Calculations on HfNb2Ga2 (P4/mbm) with GGA-PBEsol yield an elastic constant C33 of 261.3 GPa, an elastic constant C44 of 125.7 GPa, a Poisson's ratio from the Hill-averaged bulk and shear moduli of 0.233, a polycrystalline longitudinal elastic wave velocity v_l of 5.578 km s⁻¹, a speed of sound (shear waves, polycrystal) of 3.291 km s⁻¹ and a θ_D^el of 421.8 K.